DFT results

Within optB88-vdW//r2SCAN+rVV10, the reaction Ru(EtCp)2 → C14H17Ru* + H* (by C-H scission, on the surface's metal atoms; Ru(EtCp)2 = bis(ethylcyclopentadienyl)ruthenium) on W(110), with half a layer of O in threefold hollows (2×1) (1.13 nm² cell) (remark: not checked against measurements) is found to have an energy change of reaction from isolated reactants to adsorbed products of -1.26 eV.